Calculated properties

When orthorhombic CdGa3 (Cmmm) (+2% uniaxial deformation along [010]) is calculated with DFT-PBEsol, the density of states within about 0.2 eV of the Fermi energy is 0.349 states/eV per atom, the average electron speed at the Fermi level is 12.02 10⁵ m/s and the uniaxial stress (tension positive) is 1.301 GPa.